Simulation summary

LAK on r2SCAN geometries predicts that an In atom (bonded to 5 O; 3.06 Å from the defect) at interstitial H (charge +1; as a hydroxyl; nearest metals In at 2.6 Å, Zn at 2.7 Å, In at 2.8 Å, Ga at 3.0 Å and In at 3.1 Å) in amorphous InGaZnO4 of low density (5.53 g/cm³) (remark: such values missed their lab check, which had only other elements; a learned potential made the glass) has a ¹¹⁵In NMR quadrupolar coupling parameter C_Q of -224 MHz.

HSE06 on r2SCAN geometries predicts that an In atom (bonded to 6 O at 2.11 to 2.35 Å) in a-In–Ga–Zn–O with cation ratio In:Ga:Zn = 2:2:1 (quenched sample no. 3, free of defects) (remark: such values missed their lab check, which had only other elements; a learned potential made the glass) has a ¹¹⁵In NMR quadrupolar coupling parameter C_Q of 185 MHz.

LAK on r2SCAN geometries gives an In atom (bonded to 5 O; 2.44 Å from the defect) at interstitial H (charge -1; as a hydroxyl; nearest metals In at 2.4 Å, In at 2.4 Å, In at 2.5 Å, In at 2.9 Å and Ga at 3.0 Å) in amorphous In-Ga-Zn oxide (In:Ga:Zn = 4:1:1) (remark: such values missed their lab check, which had only other elements; a learned potential made the glass; metals trap two of the electrons, and in HSE06 such forms are almost never as stable as charge +1; includes a lasting rearrangement of the glass) a ¹¹⁵In NMR quadrupolar coupling parameter C_Q of -251 MHz.

LAK on r2SCAN geometries gives an In atom (bonded to 4 O; to 5 O without the defect; 2.28 Å from the defect) at an O vacancy holding one H (charge -1; as H on metal; the missing O was bonded to 2 In and 2 Ga; nearest metals In at 1.5 Å, Zn at 1.7 Å, In at 2.3 Å, Ga at 2.8 Å and Ga at 3.7 Å) in a-In–Ga–Zn–O with cation ratio In:Ga:Zn = 4:2:3 (remark: such values missed their lab check, which had only other elements; a learned potential made the glass; metals trap two of the electrons, and in HSE06 such forms are almost never as stable as charge +1) a ¹¹⁵In NMR quadrupolar coupling parameter C_Q of -204 MHz.